First-principles data

## fluorinated monoclinic ZrO2(-111), with 18.0 F per nm², reaction Zr(NH2)2* + F* + NH3(g) → Zr(NH2)3* + HF(g) at a top Zr atom (originally bonded to 6 F; already out on the surface, 6.4 Å from its lattice site), in a rebuilt form of the surface, 1.33 nm² cell
RPBE//r²SCAN+rVV10 results
remark: not checked against measurements; a state may be metastable; includes a rearrangement of the surface; the surface has many rebuilt forms, and lower ones may exist; the surface is metastable, as it has a lower form
reaction energy of the ligand's uptake: -0.24 eV

## YF3(010) with one added YF3 unit, reaction Y(CH3)2* + F* + Al(CH3)3(g) → Y(CH3)3* + AlF(CH3)2(g) at the added Y atom (originally bonded to 6 F), 1.66 nm² cell
RPBE//r²SCAN+rVV10 results
remark: not checked against measurements
reaction energy of the ligand's uptake: 1.21 eV

## bare bixbyite Y2O3(111), reaction Y(SCH3)2* + CH3SH(g) → Y(SCH3)3* + H* (on O) at a top Y atom (originally bonded to 5 O), 1.94 nm² cell
r²SCAN+rVV10 results
remark: not checked against measurements; a state may be metastable
reaction energy of the ligand's uptake: -1.57 eV

## CrF3(01-12) at its fivefold site, reaction Cr(hfac)* + F* + Hhfac(g) → Cr(hfac)2* + HF(g) at a top Cr atom (originally bonded to 5 F), 1.27 nm² cell
HSE06-D3(BJ)//r²SCAN+rVV10 results
remark: not checked against measurements; a state may be metastable
reaction energy of the ligand's uptake: 0.85 eV

## (01-12)-oriented InF3 surface, reaction In* + THF(g) → In(THF)* at a top In atom (originally bonded to 6 F), 1.17 nm² supercell
HSE06-D3(BJ)//r²SCAN+rVV10 results
remark: not checked against measurements
reaction energy of the ligand's uptake: -0.99 eV

## fluorinated anatase TiO2(101) at an F density of 10.3 per nm², reaction TiH2* + F* + SiH4(g) → TiH3* + SiH3F(g) at a top Ti atom (originally bonded to 4 O and 2 F), 1.16 nm² supercell
ωB97M-V//r²SCAN+rVV10 results
remark: not checked against measurements; a state may be metastable
reaction energy of the ligand's uptake: 1.84 eV

## clean a-Al2O3, reaction AlCl3(PMe3)* + PMe3(g) → AlCl3(PMe3)2* at a top Al atom (originally bonded to 3 O), 1.11 nm² supercell
rev-vdW-DF2//r²SCAN+rVV10 results
remark: not checked against measurements; a state may be metastable; crowded by its periodic images; one patch of a glass that a learned potential made
reaction energy of the ligand's uptake: -0.30 eV

## (10-14)-oriented MnCl2 surface, reaction Mn(OCH3)* + Cl* + CH3OH(g) → Mn(OCH3)2* + HCl(g) at a top Mn atom (originally bonded to 5 Cl), 1.58 nm² supercell
rev-vdW-DF2//r²SCAN+rVV10 results
remark: not checked against measurements
reaction energy of the ligand's uptake: 0.46 eV

## α-AlF3(11-20) surface, reaction Al(Me2amd)2* + F* + H(Me2amd)(g) → Al(Me2amd)3* + HF(g) (Me2amd = N,N'-dimethylacetamidinate) at a top Al atom (originally bonded to 5 F), 1.39 nm² supercell
RPBE//r²SCAN+rVV10 results
remark: not checked against measurements; a state may be metastable
reaction energy of the ligand's uptake: 3.19 eV

## bare MgO(100) surface, reaction MgCl2* + THF(g) → MgCl2(THF)* at a top Mg atom (originally bonded to 5 O), 1.41 nm² supercell
HSE06-D3(BJ)//r²SCAN+rVV10 results
remark: not checked against measurements; a state may be metastable
reaction energy of the ligand's uptake: -1.20 eV

## (110)-oriented NiF2 surface, reaction Ni* + F* + H(Me2amd)(g) → Ni(Me2amd)* + HF(g) (Me2amd = N,N'-dimethylacetamidinate) at a top Ni atom (originally bonded to 5 F), 1.20 nm² supercell
HSE06-D3(BJ)//r²SCAN+rVV10 results
remark: not checked against measurements
reaction energy of the ligand's uptake: -0.74 eV

## GaF3(01-12) at its sixfold site, reaction Ga* + TMEDA(g) → Ga(TMEDA)* (TMEDA = tetramethylethylenediamine) at a top Ga atom (originally bonded to 6 F), 2.01 nm² cell
RPBE//r²SCAN+rVV10 results
remark: not checked against measurements
reaction energy of the ligand's uptake: -0.46 eV

## (111)-oriented BaF2 surface, reaction Ba(OCH3)* + F* + Si(CH3)3(OCH3)(g) → Ba(OCH3)2* + SiF(CH3)3(g) at a top Ba atom (originally bonded to 7 F), 1.48 nm² supercell
HSE06-D3(BJ)//r²SCAN+rVV10 results
remark: not checked against measurements
reaction energy of the ligand's uptake: 0.30 eV

## β-ZrF4(100) with one added ZrF4 unit, reaction ZrBr* + F* + HBr(g) → ZrBr2* + HF(g) at the added Zr atom (originally bonded to 6 F), 1.54 nm² supercell
rev-vdW-DF2//r²SCAN+rVV10 results
remark: not checked against measurements
reaction energy of the ligand's uptake: 0.38 eV

## (110)-oriented ZnF2 surface, reaction Zn* + F* + iPrOH(g) → Zn(OiPr)* + HF(g) at a top Zn atom (originally bonded to 5 F), 1.65 nm² supercell
rev-vdW-DF2//r²SCAN+rVV10 results
remark: not checked against measurements
reaction energy of the ligand's uptake: -0.30 eV

## fluorinated rutile SnO2(110) surface with F coverage of 9.3 nm⁻², reaction Sn* + pyridine(g) → Sn(py)* (py = pyridine) at a top Sn atom (originally bonded to 5 O and 1 F), 1.29 nm² supercell
HSE06-D3(BJ)//r²SCAN+rVV10 results
remark: not checked against measurements; a state may be metastable; sensitive to the slab's thickness
reaction energy of the ligand's uptake: 0.60 eV

## HfF4(100) with one added HfF4 unit, reaction Hf* + F* + CH3OH(g) → Hf(OCH3)* + HF(g) at the added Hf atom (originally bonded to 6 F), 1.52 nm² cell
ωB97M-V//r²SCAN+rVV10 results
remark: not checked against measurements
reaction energy of the ligand's uptake: -0.05 eV

## GaN(0001) with three F for every four top Ga atoms, reaction Ga(Me2amd)* + F* + H(Me2amd)(g) → Ga(Me2amd)2* + HF(g) (Me2amd = N,N'-dimethylacetamidinate) at a top Ga atom (originally bonded to 3 N and 3 F), 1.40 nm² supercell
HSE06-D3(BJ)//r²SCAN+rVV10 results
remark: not checked against measurements; a state may be metastable; the polar slab has an unscreened field
reaction energy of the ligand's uptake: 2.68 eV

## clean In2O3(111) surface of the bixbyite phase, reaction InCl3(PMe3)* + PMe3(g) → InCl3(PMe3)2* at a top In atom (originally bonded to 5 O), 1.78 nm² supercell
RPBE//r²SCAN+rVV10 results
remark: not checked against measurements; a state may be metastable
reaction energy of the ligand's uptake: 0.42 eV

## NiCl2(10-14) with a single extra NiCl2 formula unit, reaction Ni* + Cl* + H2(g) → NiH* + HCl(g) at the added Ni atom (originally bonded to 4 Cl), 1.44 nm² supercell
rev-vdW-DF2//r²SCAN+rVV10 results
remark: not checked against measurements; another spin state is close in energy
reaction energy of the ligand's uptake: 0.34 eV

## (110)-oriented CoF2 surface, reaction Co(CH3)* + F* + Al(CH3)3(g) → Co(CH3)2* + AlF(CH3)2(g) at a top Co atom (originally bonded to 5 F), 1.25 nm² supercell
HSE06-D3(BJ)//r²SCAN+rVV10 results
remark: not checked against measurements
reaction energy of the ligand's uptake: 0.60 eV

## (110)-oriented MgF2 surface, reaction Mg(C2H5)* + F* + C2H6(g) → Mg(C2H5)2* + HF(g) at a top Mg atom (originally bonded to 5 F), 1.58 nm² supercell
ωB97M-V//r²SCAN+rVV10 results
remark: not checked against measurements
reaction energy of the ligand's uptake: 3.78 eV

## (01-12) FeF3 at the fivefold site, reaction Fe* + F* + Hhfac(g) → Fe(hfac)* + HF(g) at a top Fe atom (originally bonded to 5 F), 1.33 nm² supercell
r²SCAN+rVV10 results
remark: not checked against measurements
reaction energy of the ligand's uptake: -0.93 eV

## β-PbF2 (111) surface, reaction Pb* + F* + HCl(g) → PbCl* + HF(g) at a top Pb atom (originally bonded to 7 F), 1.35 nm² supercell
r²SCAN+rVV10 results
remark: not checked against measurements; may include a rearrangement of the surface
reaction energy of the ligand's uptake: -0.44 eV

## amorphous SiO2 with 1.4 free OH per nm², reaction Si(acac)* + Hacac(g) → Si(acac)2* + H* (on O) at a top Si atom (originally bonded to 4 O), 1.45 nm² supercell
rev-vdW-DF2//r²SCAN+rVV10 results
remark: not checked against measurements; a state may be metastable; another Si also takes a fifth neighbour, which the equation doesn't show; crowded by its periodic images; one patch of a glass that a learned potential made; the site is in a strained three-membered ring; the surface is metastable, as it has a lower form
reaction energy of the ligand's uptake: -0.51 eV